| Crystal | Symmetry | System | Method | Remark | Result |
|---|---|---|---|---|---|
| hexagonal Sc3RuCo2Sn3(10-10) | #189 | t_film = 6.4 Å | BEEF-vdW | - | magnetic moment 0.00 μB per atom |
| Zr3Mo3N4 | R32 | neutral H interstitial, 40-atom cell | MS-PBEl | - | density of states within about 0.4 eV of the Fermi level 0.487 states/eV per atom |
| hexagonal VPdS2 | #187 | neutral missing S atom, 36-site supercell | DFT-HSE06 | - | density of states within about 0.4 eV of the Fermi level 0.388 states/eV per atom |
| La2Co2B3C | P1 | - | HLE17 | doubtful: the average over energy may be far from the value at the Fermi level itself, and can even change the other way | density of states within about 0.4 eV of the Fermi level 0.668 states/eV per atom |
| Hf2NiZnN | P4/nmm | (100) surface, 11.9 Å film | r2SCAN+SOC | - | work function 3.84 eV |
| hexagonal LaPdP | #194 | Ba-for-La substitution, 1 out of 8 | DFT-r2SCAN | doubtful | density of states within about 0.4 eV of the Fermi level 0.188 states/eV per atom |
| triclinic Ru2RhCo2Al5 | #1 | - | DFT-r2SCAN | - | lattice constant a 2.947 Å; lattice constant b 6.510 Å; lattice constant c 6.525 Å |
| tetragonal YTaO4(100) | #109 | t_film = 10.4 Å | DFT-PBEsol | - | electron affinity 3.89 eV |
| β-MoGe2 | #139 | Nb-for-Mo substitution, 1 out of 9 | DFT-r2SCAN | - | lattice constant a 3.326 Å; lattice constant c 8.231 Å; mean distance from the doped site to its 10 nearest neighbours 2.734 Å; change in volume per atom 0.877 % |
| orthorhombic TiSi(010) | #65 | t_film = 8.3 Å | PET-OMat-S (machine-learned potential) | - | surface energy 1.03 J/m² |
| tetragonal AgHg2GaSe4 | #121 | neutral Ga interstitial, 32-atom cell, chemical potentials of the pure elements | DFT-r2SCAN | doubtful | formation energy 1.62 eV |
| rhombohedral Bi2S3(0001) | #167 | t_film = 9.3 Å | SevenNet-l3i5 (machine-learned potential) | - | surface energy 0.29 J/m² |
| Co3Cu3Ni2 | P2/m | - | SevenNet-l3i5 (machine-learned potential) | - | transverse speed of sound in a polycrystal 2.840 km/s; elastic Debye temperature 424.6 K |
| tetragonal BaAgSeF | #129 | - | DFT-HSE06 | - | computed smallest direct gap 2.240 eV |
| Pt4S2Se3Te3 | - | Sb-for-Te substitution (site 1 of 3) in a sheet, 1 out of 6 | r2SCAN+D3(BJ)-ATM | - | computed gap between filled and empty levels 0.000 eV |
| monoclinic HfTa2Nb2C5(001) | #12 | t_film = 10.0 Å | r2SCAN+SOC | - | density of states within about 0.2 eV of the Fermi level 0.293 states/eV per atom |